Sr<sub>2</sub>InUS<sub>6</sub> in R3, no. 146 by HSE06 hybrid DFT → calculated band gap 2.40 eV
Y<sub>4</sub>InSe<sub>3</sub> in Cmmm, no. 65 by r²SCAN+rVV10 → calculated band gap 0.00 eV